Computed values

We ran PBEsol on the (001) face of pyrite FeS2 in Pa-3, cubic (5.3 Å thick) (remark: doubtful) and found that its mean NN distance is 2.162 Å, its geometric slab thickness excluding atomic radii is 3.847 Å and its shortest interatomic distance is 2.159 Å. When a neutral Na-site vacancy (V(Na)) in NaLiAl2Se4 in C2221, orthorhombic (simulation box of 32 atoms) is calculated with PBEsol, the mean outward NN displacement Δr around the defect is -0.113 Å and the maximum change in position of a host atom is 0.492 Å. We ran PBEsol on CdZn3O4 in Amm2, orthorhombic and found that its formation energy from the elements is -1.3 eV atom⁻¹. When the (11-20) surface of NaSnP in P63mc (5.8 Å film) is calculated with PET-MAD-S 1.6 (machine-learned potential), the surface energy σ is 0.6 J/m^2.